With PBEsol, we obtain for Na2FeZnAs2 (space group #115) (remark: not the ground state) a lattice constant a of 3.969 Å, a lattice constant c of 7.165 Å, a density of 4.665 g/cm³, a mean distance to the nearest neighbour of 2.660 Å and a mean distance from Zn to its 8 nearest neighbours of 2.652 Å. Calculations on F(O) (next to 1 W) in WO3 (space group #113) (1/24 substitution) with r2SCAN yield a lattice constant a of 7.541 Å, a lattice constant c of 3.912 Å, a mean distance from the doped site to its nearest neighbour of 1.995 Å and a change in volume per atom of -0.307 %.